Simulation summary

## Bi<sub>2</sub>O<sub>2</sub>Se (space group #139), (100) in-plane biaxial strain of +1%
hybrid DFT (HSE06) results
calculated band gap: 1.0 eV

## C5Ge4Si3 (space group P3m1)
DFT (PBEsol) results
formation energy: 0.6 eV/atom

## Cd<sub>2</sub>Mn<sub>2</sub>SeTe<sub>3</sub> (space group #156), lattice parameters set to Cd<sub>2</sub>Zn<sub>2</sub>SeTe<sub>3</sub> values
DFT (r2SCAN) results
magnetic moment: 1.2 μB/atom

## infinite-layer SrCuO<sub>2</sub> (space group #123), (001) in-plane biaxial strain of -0.8%
LDA (VWN) results
calculated band gap: 0.0 eV
experimental value: unstrained SrCuO2 (phase not stated): optical gap 1.8 eV (charge-transfer gap)

## C<sub>7</sub>Ge<sub>4</sub>Si (space group #156)
OFR2 results
density of states within about 0.4 eV of the Fermi level: 0.113 states/eV per atom

## full-Heusler VRu<sub>2</sub>Si, 10 GPa
PBEsol+DMFT results
remark: not the ground state
largest lasting moment of a d shell in the paramagnet: 0.680 μB
largest instantaneous moment of a d shell: 1.894 μB
mass enhancement of the quasiparticles: 1.661

## CdLuAsS (space group #160)
r2SCAN-L results
formation energy: -1.0 eV/atom

## WMoSi<sub>2</sub>C<sub>4</sub> (space group #156)
PET-OMat-S (machine-learned potential) results
shear modulus (Hill average): 71.44 GPa
Young's modulus (Hill average): 192.8 GPa
elastic constant C11: 335.1 GPa
elastic constant C12: 120.5 GPa
elastic constant C13: 145.7 GPa
elastic constant C33: 458.3 GPa

## Ag3TaSSe3 (space group R3m)
rev-vdW-DF2 results
bulk modulus: 22 GPa

## CrFe2Ir9 (space group P-3m1)
hybrid DFT (HSE06) results
calculated band gap: 0.0 eV

## Mg<sub>2</sub>BeSe<sub>3</sub> (space group #9)
r2SCAN+D3(BJ)-ATM results
electron effective mass: 0.39 m_e

## wurtzite BeS, (11-20) in-plane biaxial strain of +1.5%
DFT (r2SCAN) results
strain normal to the (11-20) plane: -0.661 %

## SrCuSeF (space group P4/nmm)
WC results
remark: without LO-TO splitting
highest zone-center phonon: 298 cm-1

## Nb<sub>4</sub>Ni (space group #69)
DFT (r2SCAN) results
lattice constant a: 3.422 Å
lattice constant b: 4.311 Å
lattice constant c: 22.32 Å
density: 8.680 g/cm³
mean distance to the nearest neighbour: 2.652 Å
shortest distance from Ni to its first shell of neighbours: 2.585 Å

## GeSi<sub>5</sub> (space group #44), +3% strain applied along the [001] axis
sX-LDA results
calculated band gap: 0.6 eV

## VFeF<sub>6</sub> (space group #148)
hybrid DFT (HSE06) results
remark: without LO-TO splitting
highest zone-center phonon: 645 cm-1

## Ta3V2 (space group I4/mmm)
HSEsol results
volume: 16 Å³/atom

## SnPb<sub>4</sub>Se<sub>2</sub>Te<sub>3</sub> (space group #160)
DFT (PBEsol) results
volume: 31 Å³/atom

## LaAg<sub>5</sub> (space group #216)
DFT (r2SCAN) results
electron-phonon coupling constant λ: 0.222
electrons' mean free path at 300 K: 9.888 nm

## L12 AuAg<sub>3</sub>
rev-vdW-DF2 results
volume: 17 Å³/atom

## Zr<sub>4</sub>ZnInN<sub>2</sub> (space group #187)
DFT (r2SCAN) results
density of states within about 0.2 eV of the Fermi level: 0.343 states/eV per atom

## Zr2C (space group P42/mnm)
SCAN results
calculated band gap: 0.0 eV

## Cs<sub>2</sub>MgI<sub>3</sub>Cl (space group #71)
DFT (r2SCAN) results
electron effective mass: 0.44 m_e

## Ba2ZrPtO6 (space group Fm-3m)
PET-OMat-S (machine-learned potential) results
lowest optical phonon at the zone centre (negative if imaginary): 109.0 cm⁻¹
mean lattice thermal conductivity at 300 K: 6.393 W/(m K)
mean lattice thermal conductivity at 300 K with a single isotope of each element: 6.427 W/(m K)